Simulation summary

Compound & Case & Functional & Valence band maximum below the vacuum level [eV] \\
\hline
BiSb3Te6 & neutral Te-site vacancy (V_Te) (site 4 of 6) in a sheet, 20-atom cell & PBE & 4.5 \\